{"formula": "loellingite FeAs₂(010) covered by face-centered cubic Pt(111), fit 4", "xc": "r2SCAN+rVV10", "minimum atom–atom distance between film and substrate [Å]": 2.31, "interface dipole [eV]": 0.805}
{"formula": "Fm-3m Au(111) on I4/mmm Sr4As2O(001)", "xc": "r2SCAN+rVV10", "remark": "this method failed a lab check: work of separation", "W_sep [J/m²]": 1.35}
{"formula": "Fm-3m Yb(111) on R-3m YOF(0001)", "xc": "r2SCAN+rVV10", "remark": "this method failed a lab check: work of separation", "W_sep [J/m²]": 0.932}
{"formula": "orthorhombic BaB₂Se₆(001) covered by CuAu-I-type MnPt(110)", "xc": "r2SCAN+rVV10", "minimum atom–atom distance between film and substrate [Å]": 2.53, "interface dipole [eV]": -0.785}
{"formula": "monoclinic BiVO₄(010) covered by hexagonal CdSe(112̄0)", "xc": "r2SCAN+rVV10", "W_sep [J/m²]": 0.621, "minimum atom–atom distance between film and substrate [Å]": 2.30, "interface dipole [eV]": -0.420}
{"formula": "Pnma Sb2S3(100) on Cmc21 ZrGeTe4(010)", "xc": "r2SCAN+rVV10 with HSE06 band edges", "valence band offset Ev(Sb₂S₃) − Ev(ZrGeTe₄) [eV]": -0.869, "conduction band offset Ec(Sb₂S₃) − Ec(ZrGeTe₄) [eV]": 0.278}
{"formula": "InP(001) contacted by HfSi₂", "xc": "r2SCAN", "specific interfacial energy [J/m²]": 0.0893}
{"formula": "low-temperature CrI₃(0001) covered by trigonal Mg₃Sb₂(0001)", "xc": "r2SCAN+rVV10", "W_sep [J/m²]": 0.426, "minimum atom–atom distance between film and substrate [Å]": 2.88, "interface dipole [eV]": -1.46}
{"formula": "orthorhombic Ni₂Si(001) covered by tetragonal Sn(100)", "xc": "r2SCAN+rVV10", "W_sep [J/m²]": 2.26, "minimum atom–atom distance between film and substrate [Å]": 2.57, "ΔΦ (Sn relative to Ni₂Si) [eV]": -0.608}
{"formula": "Fd-3m C(100) on Pnma SrZrO3(010)", "xc": "r2SCAN+rVV10", "W_sep [J/m²]": 2.45, "minimum atom–atom distance between film and substrate [Å]": 1.44}
{"formula": "tetragonal Li₂SrZn₄", "sg": "No. 139", "xc": "r2SCAN", "D_calc [g/cm3]": 4.64, "E_compound − E_competing phases [meV per atom]": 33, "cohesion energy [eV/atom]": 1.74, "Fermi-level density of states [per eV per atom]": 0.36}
{"formula": "monolayer GaTe on IrO2(110)", "xc": "r2SCAN+rVV10", "unrelaxed work of separation W_sep [J/m²]": 0.634, "interlayer spacing at the contact [Å]": 2.11, "work function Φ of the contact [eV]": 5.99, "VL shift on addition of the two-dimensional layer [eV]": -1.24}